tin-doped Hf0.5Zr0.5O2 in the polar Pca2_1 phase, Sn on 6.25% of cation sites, εxx = εyy = -2% referred to the polar phase's (111) plane, this phase's own lowest-energy orientation, one SQS realization, Hf15Zr15Sn2O64 by r2SCAN+rVV10 => average effective coordination number of Sn 6.7, average length of bonds to Sn 2.109 Å, average effective coordination number of Hf 6.8, average length of bonds to Hf 2.118 Å, average effective coordination number of Zr 6.8, average length of bonds to Zr 2.132 Å